Calculated properties

Within LDA, RuFe5Pt2 (space group Cmmm) is found to have a density of states within about 0.2 eV of the Fermi energy of 1.457 states/eV per atom, a spin polarization near the Fermi level of -0.61 % and a maximum atom-resolved spin moment of 2.652 μ_B. MoWGeSi<sub>3</sub> (space group Amm2) (-2.25% [010] uniaxial strain) was studied in GGA-PBE (remark: doubtful), where its density of states within about 0.2 eV of the Fermi energy equals 0.120 states/eV per atom. HfSr<sub>2</sub>GeO<sub>6</sub> (space group Fm-3m) was studied in MACE-MPA-0 (machine-learned potential), where its minimum optical phonon frequency ω<sub>min</sub> at the Γ point (imaginary modes negative) equals -95.41 1/cm. the copper indium aluminum oxide Cu<sub>2</sub>InAlO<sub>4</sub> (space group P-3m1) was studied in HSE06, where its computed band gap equals 2.16 eV. Within GGA-PBE, a two-dimensional crystal of ZrTiPTe<sub>2</sub> (+1.2% in-plane uniaxial strain perpendicular to the shortest lattice vector) is found to have a density of states within about 0.2 eV of the Fermi energy of 0.443 states/eV per atom, a strain energy of 1.073 meV per atom and a σ<sub>2D</sub> (uniaxial, tensile positive) of 1.269 N/m. Within PET-OMat-S (machine-learned potential), TiRbSSe (space group Pmm2) is found to have an E<sub>form</sub> of -1.04 eV/atom. Bi2TaSbO8 (space group Cm) (+1.5% biaxial strain in the (010) plane) was studied in GGA-PBEsol, where its directionally averaged hole effective mass (harmonic mean) equals 1.436 m0, its strain energy equals 1.712 meV per atom and its direction-averaged in-plane stress σ<sub>ip</sub> (positive for tension) equals 1.559 GPa. ordered Ga<sub>0.25</sub>Al<sub>0.75</sub> (space group C2/m) was studied in revPBE, where its atomic volume equals 16.9 Å³/atom. CdGeSb2Te5 (space group P3m1, trigonal) (-0.75% biaxial strain in the (0001) plane) was studied in HSE06 (remark: doubtful: the step to a band edge, which was taken from another method's bands, may not hold here), where its computed E<sub>g</sub> (direct) equals 0.625 eV. Within PET-OMAD-S (machine-learned potential), CuSbTe<sub>2</sub> (space group R3m) is found to have an atomic volume of 30.8 Å³/atom. Within LDA, the sodium bismuth sulfide NaBiS<sub>2</sub> (space group R-3m) (+1.6% biaxial strain parallel to (0001), zero out-of-plane strain) is found to have a strain energy of 4.542 meV per atom and a direction-averaged in-plane stress σ<sub>ip</sub> (positive for tension) of 1.909 GPa. NaCl-type KI (uniaxially strained by -1.5% along [110], zero transverse strain) was studied in HSE06@PBE, where its computed band gap equals 4.92 eV. As measured, unstrained KI (rocksalt, Fm-3m) has a band gap of 6.0 eV.